Simulation summary

* reaction chain-C6* → CCCCC* + C* on Ni/Si-terminated NiSi(111), chain-C6: a chain of bare carbon atoms: rev-vdW-DF2 C-C distance in the transition state (breaking bond) 2.47 Å, magnitude of the transition state's imaginary frequency (rigid slab) 190 cm-1, net Bader charge on the adsorbate in the transition state -3.85 e, zero-point correction to the forward barrier -0.11 eV